DFT results

With LAK on r2SCAN geometries, we obtain for an O atom (bonded to 2 In and 1 Ga; to 1 In, 1 Ga and 1 Zn without the defect; 2.45 Å from the defect) at interstitial H (charge +1; as a hydroxyl; nearest metals Zn at 2.6 Å, In at 2.7 Å, In at 2.8 Å, Ga at 3.2 Å and Ga at 3.2 Å) in amorphous InGaZnO4 of low density (5.53 g/cm³) (remark: such values missed their lab check; a learned potential made the glass; includes a lasting rearrangement of the glass) a quadrupole coupling C_Q of ¹⁷O of 5.58 MHz.